With RPBE, we obtain for Cu self-diffusion along the Σ13 (510)[001] symmetric tilt grain boundary in fcc Cu (remark: the same calculation in r2SCAN missed its lab check; may depend on the cell's width) a Cu self-interstitial Em ∥ [1-50] of 1.46 eV.

Calculations on In2PdLi (Fm-3m, no. 225) (r2SCAN structure) with r²SCAN yield an average Fermi velocity of 12.2 ×10⁵ m/s.

With RPBE on r²SCAN geometries, we obtain for 1/2[1-1-1](110) slip in In (indium) (I4/mmm, no. 139) (remark: not checked against measurements) an unstable stacking-fault energy, relaxed only along the normal of 106 mJ/m².

With DD-r²SCAN + one-dimensional multiphonon theory with HSE06 coupling, we obtain for Be_C in 4H-silicon carbide (P63mc, no. 186) (on the quasi-cubic site of C, net spin 0 μB at charge +4 and 1 μB at charge +3) (remark: it has rearranged away from the named sites; an unsure charge correction; the repulsion is overstated; such values missed their lab check badly, and real capture can be far faster) a hole-capture cross section of the +3 charge state at 300 K, direct multiphonon process of 9.6e-22 cm².

Calculations on GaN (wurtzite), Ca content 16.7% and Ti content 16.7% of cation sites ((0001) film at +2% biaxial strain, one quasi-random Ga32Ca8Ti8N48 cell) with r²SCAN (remark: not checked against measurements) yield a longitudinal bulk acoustic wave velocity along the c axis, open circuit of 6.82 km s⁻¹.

With B2GP-PLYP-D3(BJ)//ωB97X-D3(BJ), we obtain for the gas-phase dissociative ionization e⁻ + GeH3(SMe) → GeH2(SMe)⁺ + H + 2 e⁻ (remark: not checked against measurements) a 0 K thermochemical limit for the reaction of 10.31 eV.

With r²SCAN-D4//ωB97X-D3(BJ), we obtain for the electron-attachment-induced cleavage of vapor-phase Hf(GeH3)Cl3 into neutral Hf(GeH3)Cl2 and the atomic chlorine anion (remark: not checked against measurements) a 0 K thermochemical limit for the reaction of 1.88 eV.

With RPBE//rev-vdW-DF2, we obtain for the reaction Al(C2H5)2(Cp)* → Al(C2H5)2* + (Cp)* on Al-terminated Al3Ti(110) (remark: the barrier may be far too high, as the path may not begin at the reactant's lowest pose; DFT didn't follow the whole path) an ETS − E(gas-phase reactant) of 0.63 eV.

With r²SCAN+rVV10, we obtain for Sc-V co-doped m-ZrO2 (P21/c), 3.12 cat% Sc and 3.12 cat% V (stress-free, one quasi-random Zr30ScVO64 cell) a ⟨Z*⟩ of Sc of 4.04 e, a ⟨Z*⟩ of Zr of 5.32 e, a ⟨Z*⟩ of V of 5.61 e and a ⟨Z*⟩ of O of -2.65 e.

Calculations on Si–N bond cleavage by HF together with H3O⁺ in the silicon nitride cluster model Si(NH2)2F-NHSiH3 in aqueous solution (3 further explicit waters, etchant at 1 mol/L, its parts already together, associative path) with LC-ωPBE-D3(BJ)/SMD//B3LYP-D4 (remark: this method missed its lab check; in ωB97M-V/SMD it lies below a neighboring minimum, so is no barrier from that side) yield a free energy of the third activated complex (H transfer) relative to the sum of the individual reactant free energies at 25 °C of -107.9 kJ mol⁻¹.

Calculations on one Li atom on free-standing pristine monolayer 1H-MoS2, at 4% biaxial tension with HSE06+rVV10 on r²SCAN+rVV10 geometries (remark: not checked against measurements; assumes that the spin changes freely) yield a trans-sheet penetration energy barrier measured from the as-landed position of 3.07 eV.

With r²SCAN-D4//ωB97X-D3(BJ), we obtain for the gas-phase dissociative ionization e⁻ + CoCl(CO)2 → CoCl(CO) + CO⁺ + 2 e⁻ (remark: not checked against measurements) a 0 K thermochemical limit for the reaction of 15.09 eV.